| crystal | case | functional | remark | result |
|---|---|---|---|---|
| the reaction MoO2Br2* → MoOBr2* + O* on Mo(110) precovered with 5.3 Br per nm² | 1.12 nm² cell | r2SCAN+rVV10//rev-vdW-DF2 | the same calculation in rev-vdW-DF2 missed its lab check on clean surfaces' barriers; the saddle has no imaginary mode on a rigid slab; the layer rearranges into a higher form than its reference, and a lower one may exist | energy of the transition state relative to the gas-phase reactant -3.97 eV; energy of the transition state less that on the clean surface, both relative to the gas 1.73 eV |
| reaction Ru(C6H6)(chd)* → Ru(cyclo[CCHCHCHCHCH])(chd)* + H* on Ru(0001) precovered with 2.5 CN per nm² | 1.59 nm² cell, chd: 1,3-cyclohexadiene | r2SCAN+rVV10//rev-vdW-DF2 | the same calculation in rev-vdW-DF2 missed its lab check on clean surfaces' barriers; any barrier to entering the layer is left out | energy of the transition state relative to the gas-phase reactant -1.65 eV |